ZrCs₂I₄Br₂ (C2/m)
functional: r²SCAN+rVV10
energy above hull: 24 meV/atom
cohesive energy: 3.41 eV/atom
density: 4.68 g/cm³
formation energy with spin-orbit coupling: -1.588 eV/atom